tetragonal Zn₃AlMn₄ (I4/mmm, #139); r2SCAN; formation energy: -0.14 eV/atom
monoclinic RuPbO₃ (P2₁/m, #11); r2SCAN (remark: doubtful: it includes the strain energy of another functional's geometry); formation energy: -1.10 eV/atom
orthorhombic ZnSc₂N (Cmcm, #63); PBEsol; formation energy: -1.22 eV/atom
Li2YLuF8 (I-4); PBEsol; formation energy: -3.76 eV/atom
tetragonal SnGeS₄ (I4̄, #82); PBEsol; formation energy: -0.34 eV/atom
rhombohedral InRh₂Ba (R3̄m, #166); BEEF-vdW (remark: doubtful: it includes the strain energy of another functional's geometry); formation energy: -0.33 eV/atom
rhombohedral RuVTe₃ (R3̄, #148); BEEF-vdW; formation energy: -0.20 eV/atom
U2SbAsSe2 (P21/m); LDA (remark: doubtful: it includes the strain energy of another functional's geometry); formation energy: -0.78 eV/atom